DFT results

[PET-OMAD-S (machine-learned potential)] zinc-blende BeSe (F-43m), +2% uniaxial strain along [110]: volume = 17.1 Å³/atom
[vdW-DF] Hf2N2O (Cmc2_1, no. 36): volume = 20.6 Å³/atom